Simulation summary

V3Ti2C4(001) (C2/m), 19.0 Å film; GGA-PBEsol; surface energy: 2.49 J/m2